Calculated properties

r2SCAN+rVV10 predicts that monoclinic CuCrP$_2$Te$_6$ (C2, monoclinic) has a mass density of 5.65 g/cm³, an energy above the convex hull of competing phases of 103 meV per atom and a cohesive energy of the solid of 3.07 eV atom⁻¹.
r²SCAN gives tetragonal Ga$_2$BiP (I$\bar{4}$2d, tetragonal) a mass density of 6.22 g/cm³, an energy above the convex hull of competing phases of 60 meV per atom and a cohesive energy of the solid of 3.05 eV atom⁻¹.
r²SCAN predicts that Tb3Be2Ge4 (C2/m) has a mass density of 7.77 g/cm³, an energy above the convex hull of competing phases of -17 meV per atom and a DOS at the Fermi level of 0.25 per eV per atom.
r²SCAN gives orthorhombic Sr$_2$Pt$_2$Cu (Immm, orthorhombic) a mass density of 9.21 g/cm³, an energy above the convex hull of competing phases of -2 meV per atom, a cohesive energy of the solid of 4.49 eV atom⁻¹ and a DOS at the Fermi level of 0.31 per eV per atom.
r²SCAN gives monoclinic Pt$_{15}$GaB$_{16}$ (Cm, monoclinic) a mass density of 14.14 g/cm³, an energy above the convex hull of competing phases of 70 meV per atom, a cohesive energy of the solid of 6.01 eV atom⁻¹ and a DOS at the Fermi level of 0.18 per eV per atom.
r²SCAN gives orthorhombic Cd$_2$GeAs$_4$ (Pnma, orthorhombic) a mass density of 5.72 g/cm³, an energy above the convex hull of competing phases of 2 meV per atom and a cohesive energy of the solid of 2.65 eV atom⁻¹.
GGA-PBEsol gives MoP4 (C2/c) a mass density of 4.59 g/cm³, an energy above the convex hull of competing phases of -38 meV per atom and a DOS at the Fermi level of 0.08 per eV per atom.
r²SCAN gives monoclinic Ca$_2$MgAg$_3$ (P2$_1$/m, monoclinic) a mass density of 4.99 g/cm³, an energy above the convex hull of competing phases of 4 meV per atom, a cohesive energy of the solid of 2.69 eV atom⁻¹ and a DOS at the Fermi level of 0.50 per eV per atom.
r2SCAN+rVV10 predicts that orthorhombic BaAu$_2$SiSe$_4$ (C222$_1$, orthorhombic) has a mass density of 6.83 g/cm³, an energy above the convex hull of competing phases of 17 meV per atom and a cohesive energy of the solid of 4.04 eV atom⁻¹.
r²SCAN predicts that Co3Al2B2 (Cmmm) has a mass density of 6.21 g/cm³, an energy above the convex hull of competing phases of 44 meV per atom, a cohesive energy of the solid of 5.15 eV atom⁻¹ and a DOS at the Fermi level of 0.30 per eV per atom.
r²SCAN gives CuAl2Cr3S8 (R3m) a mass density of 3.59 g/cm³, an energy above the convex hull of competing phases of -4 meV per atom and a cohesive energy of the solid of 4.33 eV atom⁻¹.
r²SCAN gives hexagonal Li$_4$MgSi (P6/mmm, hexagonal) a mass density of 1.38 g/cm³, an energy above the convex hull of competing phases of 31 meV per atom, a cohesive energy of the solid of 2.31 eV atom⁻¹ and a DOS at the Fermi level of 0.16 per eV per atom.
r²SCAN gives Magnéli phase Ti$_7$O$_{13}$ a mass density of 4.29 g/cm³, an energy above the convex hull of competing phases of 2 meV per atom, a cohesive energy of the solid of 6.78 eV atom⁻¹ and a DOS at the Fermi level of 0.22 per eV per atom. When Ti7O13 (P-1) is measured, the cohesive energy is 6.5599 eV per atom (triclinic, 0 K).
r²SCAN gives tetragonal MnCo$_3$Al$_4$ (I4/mmm, tetragonal) a mass density of 5.92 g/cm³, an energy above the convex hull of competing phases of 71 meV per atom, a cohesive energy of the solid of 4.38 eV atom⁻¹ and a DOS at the Fermi level of 0.33 per eV per atom.
r²SCAN gives orthorhombic Cu$_2$SnSe$_2$S (Cmc2$_1$, orthorhombic) a mass density of 5.44 g/cm³, an energy above the convex hull of competing phases of 40 meV per atom and a cohesive energy of the solid of 3.52 eV atom⁻¹.
GGA-PBEsol predicts that orthorhombic iridium monosilicide has a mass density of 13.07 g/cm³, an energy above the convex hull of competing phases of -36 meV per atom and a DOS at the Fermi level of 0.37 per eV per atom. As measured, it has a density of 13.1 g/cm³.
r2SCAN+rVV10 predicts that tetragonal U$_2$AlC$_2$ (I4/mmm, tetragonal) has a mass density of 10.96 g/cm³, an energy above the convex hull of competing phases of 51 meV per atom, a cohesive energy of the solid of 6.48 eV atom⁻¹ and a DOS at the Fermi level of 0.50 per eV per atom.
r²SCAN gives tetragonal ThCu$_4$Al$_8$ (I4/mmm, tetragonal) a mass density of 5.81 g/cm³, an energy above the convex hull of competing phases of 14 meV per atom, a cohesive energy of the solid of 4.17 eV atom⁻¹ and a DOS at the Fermi level of 0.36 per eV per atom.
r2SCAN+rVV10 predicts that CdGaSbS (R3m) has a mass density of 5.21 g/cm³, an energy above the convex hull of competing phases of 14 meV per atom and a cohesive energy of the solid of 3.04 eV atom⁻¹.
r²SCAN predicts that triclinic Y$_5$ZrNbO$_{12}$ (P1, triclinic) has a mass density of 5.42 g/cm³, an energy above the convex hull of competing phases of -7 meV per atom and a cohesive energy of the solid of 7.26 eV atom⁻¹.
r²SCAN gives BaPO3F (P21/c) a mass density of 4.34 g/cm³, an energy above the convex hull of competing phases of -21 meV per atom and a cohesive energy of the solid of 5.59 eV atom⁻¹.
r²SCAN gives rhombohedral Pr$_3$TmO$_6$ (R$\bar{3}$, rhombohedral) a mass density of 6.81 g/cm³ and an energy above the convex hull of competing phases of -7 meV per atom.
r2SCANh gives tetragonal CrCd$_8$Ge$_7$P$_{16}$ (I$\bar{4}$, tetragonal) a mass density of 4.56 g/cm³ and an energy above the convex hull of competing phases of 45 meV per atom.
r2SCAN+rVV10 gives Zn5Se4S (R3m) a mass density of 5.14 g/cm³, an energy above the convex hull of competing phases of 8 meV per atom and a cohesive energy of the solid of 3.08 eV atom⁻¹.
r2SCAN+rVV10 predicts that trigonal CuSn$_2$Sb$_3$ (P3m1, trigonal) has a mass density of 6.70 g/cm³, an energy above the convex hull of competing phases of 104 meV per atom, a cohesive energy of the solid of 3.15 eV atom⁻¹ and a DOS at the Fermi level of 0.47 per eV per atom.
r2SCAN+rVV10 gives Ag12Zn11In12OsSe36 (Cm) a mass density of 5.75 g/cm³, an energy above the convex hull of competing phases of 63 meV per atom, a cohesive energy of the solid of 3.23 eV atom⁻¹ and a DOS at the Fermi level of 0.02 per eV per atom.
r²SCAN gives rhombohedral Y$_6$UO$_{12}$ (R$\bar{3}$, rhombohedral) a mass density of 5.98 g/cm³, an energy above the convex hull of competing phases of -24 meV per atom and a cohesive energy of the solid of 7.22 eV atom⁻¹.
r²SCAN predicts that cubic Lu$_2$MgTe$_4$ (Fd$\bar{3}$m, cubic) has a mass density of 6.18 g/cm³, an energy above the convex hull of competing phases of 0 meV per atom and a cohesive energy of the solid of 4.19 eV atom⁻¹.
r2SCAN+rVV10 predicts that monoclinic Cu$_2$CdSnTeSe$_3$ (Cm, monoclinic) has a mass density of 5.87 g/cm³, an energy above the convex hull of competing phases of 21 meV per atom and a cohesive energy of the solid of 3.32 eV atom⁻¹.
r²SCAN gives chalcopyrite copper aluminium diselenide (I$\bar{4}$2d, tetragonal) a mass density of 4.78 g/cm³, an energy above the convex hull of competing phases of -38 meV per atom and a cohesive energy of the solid of 3.90 eV atom⁻¹. In experiments on it, the density is 4.7 g/cm³ (chalcopyrite).
r²SCAN predicts that beta-tricalcium dinitride has a mass density of 2.72 g/cm³, an energy above the convex hull of competing phases of 17 meV per atom and a cohesive energy of the solid of 4.10 eV atom⁻¹. As measured, Ca3N2 (Ia-3) has a density of 2.63 g/cm³ (given as specific gravity).
r²SCAN predicts that orthorhombic Na$_2$ZnTe$_2$ (Ibam, orthorhombic) has a mass density of 4.21 g/cm³, an energy above the convex hull of competing phases of 8 meV per atom and a cohesive energy of the solid of 2.53 eV atom⁻¹.